Simulation summary

LaCo2BSi (space group I4mm, tetragonal) was studied in HSE06, where its theoretical energy gap equals 0.0 eV.
Within PBEsol, powellite (CaMoO4) ((110) biaxial strain, ε = +1%) is found to have a strain energy of 1.035 meV/atom and an average in-plane stress (tensile positive) of 1.293 GPa.
ordered Hf0.6Zr0.4S1.2Se0.8 (space group P3m1, trigonal) (at 0.5 GPa) was studied in HSE06+D3(BJ) (remark: without LO-TO splitting), where its highest phonon wavenumber at q = 0 (without LO–TO splitting) equals 364 1/cm.
Within MACE-MPA-0 (machine-learned potential), ordered Ba0.75Ca0.25PAs (space group Cm, monoclinic) (remark: doubtful: it relaxed to a cell whose proportions differ from the given one's by over 8%) is found to have a ΔH_f of -0.7 eV/atom.
α-Bi2SeO5 ((001) biaxial strain, ε = +3%) was studied in HSE06+D3(BJ), where its theoretical energy gap equals 4.2 eV.
Within HSE06, W5Pt (space group Cmmm) is found to have a theoretical energy gap of 0.0 eV.
YInS3 (space group R3c, rhombohedral) was studied in PBEsol, where its theoretical energy gap equals 1.8 eV.
LiAgGa2Te4 (space group I-42m, tetragonal) was studied in DD-PBE0+SOC, where its theoretical direct band gap equals 0.731 eV.
Cs2SeI4 (space group I4/mmm, tetragonal) (cell parameters taken from Cs2TeI4) was studied in HSE06, where its lowest optical-branch frequency at the BZ center (negative for an imaginary mode) equals 19.04 1/cm.
ordered MgSn0.5Si0.5As2 (space group I-4, tetragonal) was studied in SevenNet-l3i5 (machine-learned potential), where its lowest optical-branch frequency at the BZ center (negative for an imaginary mode) equals 60.60 1/cm.
Within PBEsol, delafossite CuGaO2 (at 7.5 GPa) is found to have a lowest optical-branch frequency at the BZ center (negative for an imaginary mode) of 128.4 1/cm, a direction-averaged optical dielectric constant of 6.131, a n_∞ (orientational average) of 2.476 and a refractive index difference n_e − n_o of -0.335.
Within MACE-MPA-0 (machine-learned potential), Hf3Te (space group Pm-3m, cubic) is found to have an atomic volume of 21 Å³/atom.